When the reaction Si2H6* → 2 SiH3* on Ir(211) precovered with 12.8 F per nm² (1.09 nm² cell) is calculated with r²SCAN+rVV10//rev-vdW-DF2 (remark: not checked against measurements; the layer rearranges into a higher form than its reference, and a lower one may exist; a pose with a barely broken bond is lower; an adsorbed state may be short-lived; it may split as it lands), the ΔE$_{rxn}$ (species adsorbed separately) is -2.03 eV. We ran rev-vdW-DF2 on the reaction Ru(C6H6)* → Ru* + C6H6* on Al-terminated RuAl(100) precovered with 9.3 Al per nm² (1.07 nm² cell) (remark: this method puts whole depositions too far uphill) and found that its ΔE$_{rxn}$ (species adsorbed separately) is 0.82 eV. When CCHCHCHC* → CHCHCHC* + C* over the Mo/Si-terminated tetragonal MoSi$_2$(110) surface is calculated with rev-vdW-DF2 (remark: not checked against measurements), the ΔE$_{rxn}$ (species adsorbed separately) is 0.06 eV. We ran RPBE//rev-vdW-DF2 on the reaction Al(CH3)2Cl* + NiCl2* → Al(CH3)2Cl2* + NiCl* on Al/Ni-terminated NiAl(110) (remark: this method puts whole depositions too far uphill) and found that its ΔE$_{rxn}$ (species adsorbed separately) is 0.00 eV. When the reaction cyclo[C(CH2)CCCHCH]* → cyclo[C(CH)CCCHCH]* + H* on Al-terminated D023-ZrAl3(110) is calculated with r²SCAN+rVV10//rev-vdW-DF2 (remark: not checked against measurements), the ΔE$_{rxn}$ (species adsorbed separately) is 0.19 eV. We ran rev-vdW-DF2 on the dissociation of adsorbed N$_2$H$_4$ into 2 adsorbed NH$_2$ on Mo(110) with 2.9 preadsorbed (CH$_3$)$_3$CN per nm² (1.75 nm² cell) (remark: not checked against measurements) and found that its ΔE$_{rxn}$ (species adsorbed separately) is -2.85 eV. When splitting of adsorbed cyclo[CH(SiH$_2$)CHCHCHCH] into adsorbed Cp and adsorbed SiH$_2$ on the Co/Si-terminated (110) facet of CoSi$_2$ is calculated with rev-vdW-DF2 (remark: not checked against measurements), the ΔE$_{rxn}$ (species adsorbed separately) is -0.01 eV. When the reaction Ti(CH$_2$)(CH$_3$)* → Ti(CH$_3$)* + CH$_2$* on Si/Ti-terminated C54-TiSi$_2$(131) (axes a < b < c) is calculated with rev-vdW-DF2 (remark: this method puts whole depositions too far uphill), the ΔE$_{rxn}$ (species adsorbed separately) is 0.36 eV.